Formula; Space group; Theory; Result
monoclinic K₂Be₃SiAs₄; Cm; HSE06; computed direct band gap 0.62 eV
Na2TlAs; Fm-3m; r²SCAN; volume 24 Å³/atom